Computed values

* Mg₆ZrBi (Amm2): r²SCAN electronic density of states at the Fermi level N(EF) 0.34 per eV per atom
* Zr₆AlSn (P4/mmm): r²SCAN electronic density of states at the Fermi level N(EF) 0.80 per eV per atom
* Sc₂RuZn₂ (I4/mmm): r²SCAN electronic density of states at the Fermi level N(EF) 0.28 per eV per atom
* Ca₃MnNi₈ (R3m): r²SCAN electronic density of states at the Fermi level N(EF) 0.63 per eV per atom
* Pd2PtZn5 (I4/mmm): r²SCAN electronic density of states at the Fermi level N(EF) 0.27 per eV per atom
* Sc₄O₃N (Pm-3m): r²SCAN electronic density of states at the Fermi level N(EF) 0.33 per eV per atom
* GaCr₄S₈ (F-43m): r²SCAN electronic density of states at the Fermi level N(EF) 0.72 per eV per atom
* Sr₃Rh₄Zn₄ (I-43m): r²SCAN electronic density of states at the Fermi level N(EF) 0.095 per eV per atom
* YZr₂As₃ (Immm): r²SCAN electronic density of states at the Fermi level N(EF) 0.37 per eV per atom
* MgPd₆Au₂ (P4₂/mnm): r²SCAN electronic density of states at the Fermi level N(EF) 0.74 per eV per atom
* TiV₈Mo₃ (P3m1): r²SCAN electronic density of states at the Fermi level N(EF) 0.56 per eV per atom
* Fe₂Co₅Pt₅ (C2/m): r²SCAN electronic density of states at the Fermi level N(EF) 0.65 per eV per atom
* Sc₂B₃C (Pmm2): r²SCAN electronic density of states at the Fermi level N(EF) 0.22 per eV per atom
* Sc4P3Se (Cmmm): r²SCAN electronic density of states at the Fermi level N(EF) 0.22 per eV per atom
* Ca2Au5Ga4 (Fmmm): r²SCAN electronic density of states at the Fermi level N(EF) 0.34 per eV per atom
* SnV₄Te₈ (F-43m): r2SCAN+rVV10 electronic density of states at the Fermi level N(EF) 0.38 per eV per atom